Calculations on BaIrTe₃ [Pnma, orthorhombic] with r2SCAN+rVV10 yield a net moment of 0.00 μB/atom.
With r2SCAN+U, we obtain for La2Ni2O5 [C2/c] a shear modulus of 41 GPa and a Young's modulus of 111 GPa.
With r2SCAN, we obtain for Mg₄TaN₄ [R3̄m, rhombohedral] an energy of formation of -0.95 eV/atom.
Calculations on LaNbO₃ [P2₁, monoclinic] with r2SCAN+rVV10 yield a net moment of 0.00 μB/atom.
Calculations on Ge₂O₃(TeO₃) [P31m, trigonal] with derived from AFQMC on cohesion (with the RPA's size correction) yield a correlation contribution to the cohesive energy of 2.42 eV per atom.
Calculations on Na₄MgIn₂TiS₈ [C2/m, monoclinic] with HSE06 yield a net moment of 0.00 μB/atom.
Calculations on the (331) face of Mn₂NbSn [Fm3̄m, cubic] with r2SCAN+rVV10 yield a surface energy of 1.74 J/m2.
Calculations on SiTeO₅ [P2₁/c, monoclinic] with r2SCAN+rVV10 yield an energy of formation of -1.72 eV/atom.
With r2SCAN+rVV10, we obtain for GeS₃ [P2₁/c, monoclinic] a net moment of 0.00 μB/atom.
In the lab, Y2MgS4 (α, Yb3S4 type, Pnma) shows a density of 3.64 g/cm³ (low-temperature modification, X-ray). With r2SCAN+rVV10, we obtain for Y2MgS4 [I-4m2] a density of 3.52 g/cm³, an energy above competing phases of 58 meV/atom and a cohesive energy of 5.42 eV/atom.
Calculations on MoO₂I₂ [C2/c, monoclinic] with r2SCAN+D4 yield a density of 5.05 g/cm³ and a states at Fermi level of 0.11 per eV per atom.
Calculations on ZrFeAl₄ [Cmme, orthorhombic] with r2SCAN yield a largest atomic moment of 2.22 μB, a magnetisation of 0.00 T, a size of the spin polarisation at Fermi level of 0.00 % and a lead of parallel spins over the best other order of -23 meV per magnetic atom.